Q: What does r2SCAN + T-matrix and Boltzmann transport give for Ir incorporated on the C sublattice in 4H-carborundum (polytype 4H, cubic (k) C site, charge state +1, N$_{def}$ = 1E20 cm^-3, carrier scattering of phonons omitted) (remark: this method missed its lab check on dopants that give free carriers; the defect's scattering is probably a little low)?
A: The in-plane (⊥ c) lattice thermal conductivity at 300 K is 140 W/(m·K) and the phonon thermal conductivity parallel to the c-axis at T = 300 K is 123 W/(m·K).

Task: estimate the DFT-HSE06 result for Ti incorporated on the Ga sublattice in monoclinic GaAl$_{7}$N$_{8}$ (Cm, No. 8) (chemically ordered alloy) (remark: less sure for a partly filled d or f shell; the host's gap may be too narrow; this method missed its lab check).
Answer: donor level (+1/0) above E$_{v}$ 3.52 eV, donor level (+1/0) below E$_{c}$ 1.71 eV, acceptor level (0/−1) above E$_{v}$ 4.91 eV and acceptor level (0/−1) below E$_{c}$ 0.32 eV

Task: estimate the RPBE result for interstitial F at the metastable form of the coincidence interface of C54 TiSi2(001) with N-terminated wurtzite AlN(000-1) (one solute per 0.79 nm² of interface, 4:9 surface-cell match, rotation angle 0.1°, AlN under 2.5% and 1.9% in-plane strain, a shortest, c longest) (remark: not checked against measurements; an idealized interface, with no sites tried inside the AlN; the clean interface may be only metastable).
Answer: most negative segregation energy from an interstitial site in bulk TiSi$_{2}$ (negative if segregation is favoured) -3.69 eV

Task: estimate the DFT-r2SCAN result for H_i in a-In-Ga-Zn-O (In:Ga:Zn = 2:2:1) (E$_{F}$ at CBM, ½H$_{2}$ as reference state, 168-atom structure no. 4) (remark: a learned potential made the glass; the activation energy is too high, to judge by measurements).
Answer: E$_{f}$ + E$_{m}$ (lowest formation energy, long-range migration barrier), q = +1 0.18 eV

Task: estimate the PBE0-D3(BJ) result for the gas-phase reaction InMe3 + NH3 → InMe2(NH2) + CH4 (remark: not checked against measurements; the barrier from the reactants' complex may be much higher).
Answer: H$_{TS}$ − ΣH(separated reactants) at 298 K, one step 59.0 kJ mol⁻¹ and entropy change from separated reactants to the transition state of one step (298 K, 1 bar) -149 J/(mol K)

Task: estimate the HSEsol result for Ag incorporated on the Si sublattice in alpha-quartz silicon(IV) oxide (P3$_{2}$21, No. 154) (energetically preferred configuration in each charge state) (remark: the supercell may bias an open shell's anisotropy; not checked against measurements).
Answer: formation energy shift per percent of tensile biaxial (001) strain, q = -2, at E$_{F}$ = E$_{V}$ -106 meV/%, strain sensitivity of the defect formation energy under [100] uniaxial tensile stress, signed minimum over orientations (q = -2, Fermi level at VBM) -58 meV/% and maximum strain derivative of the defect formation energy over orientations, uniaxial tension along [100], charge state -2, Fermi level at the VBM -25 meV/%

Q: What does harmonic transition-state theory on RPBE//rev-vdW-DF2 give for the Langmuir–Hinshelwood reaction AlH$_{3}$* + Ti(N(CH$_{3}$)$_{2}$)2Cl$_{2}$* → AlH$_{3}$Cl* + Ti(N(CH$_{3}$)$_{2}$)2Cl* on the Al-terminated (110) facet of γ-phase TiAl (remark: further bonds break past the saddle)?
A: The log10 of the forward rate constant in s⁻¹ at 200 °C, per site at unit coverages is 2.3, the log10 of the forward rate constant in s⁻¹ at 300 °C, per site at unit coverages is 4.1 and the log10 of the forward rate constant in s⁻¹ at 400 °C, per site at unit coverages is 5.4.

Task: estimate the transition-state theory on CCSD(T)//PBE0-D3(BJ) result for the gas-phase reaction SiMe2(NMe2)2 + NH3 → SiMe(NH2)(NMe2)2 + CH4 (remark: not checked against measurements; the barrier from the reactants' complex may be much higher).
Answer: log10 k$_{eff}$ (s⁻¹) per molecule at 100 Pa co-reactant pressure and 200 °C -22.8, log10 k$_{eff}$ (s⁻¹) per molecule at 100 Pa co-reactant pressure and 300 °C -18.5 and log10 k$_{eff}$ (s⁻¹) per molecule at 100 Pa co-reactant pressure and 400 °C -15.4

Task: estimate the r2SCAN+rVV10 result for one He atom in InGaZnO$_{4}$ glass (at the saddle point in the ring of 1 Ga, 2 In, 1 Zn and 4 O atoms forming one cell's bottleneck, centered 1.52 Å from the closest atom of the undeformed glass, with a closest contact of 2.07 Å between He and O) (remark: a learned potential made the glass).
Answer: Bader charge on He -0.06 e, maximum host-atom displacement 0.65 Å and glass deformation energy E$_{def}$ 0.52 eV

Q: What does DD-r2SCAN give for a B interstitial defect in monoclinic hafnium(IV) oxide (μ$_{tot}$(q = +2) = 1 μB, μ$_{tot}$(q = +1) = 0 μB, q = +2 in a metastable atomic configuration) (remark: one charge is never the lowest (negative U))?
A: The double donor level (+2/+1) above E$_{v}$ is 3.56 eV and the double donor level (+2/+1) below E$_{c}$ is 3.02 eV.

Q: What does ωB97X-D3(BJ) give for gaseous SiMe3(OtBu) (name: (tert-butoxy)trimethylsilane)?
A: The centre-to-ligand Si–C distance is 1.864 Å, the Si-O internuclear distance is 1.650 Å, the minimum bond angle θ(C–Si–C) is 109 degrees, the ∠(C–Si–C)_max is 110 degrees, the θ$_{min}$(C–Si–O) is 104 degrees and the maximum C–Si–O valence angle is 113 degrees.

Task: estimate the rev-vdW-DF2//r2SCAN+rVV10 result for a full inhibitor layer of diethyl sulfide (bound by Et2S → C2H5S* + C2H5*) on bare Ru(0001) (1.57 nm² cell, 2.5 molecules per nm²) (remark: r2SCAN+rVV10 missed its lab check on layers' densities and losses; this form may be reached only by further steps).
Answer: total reaction energy of the layer divided by its number of molecules -2.60 eV and reaction energy for returning the most weakly bound molecule to the layer -2.46 eV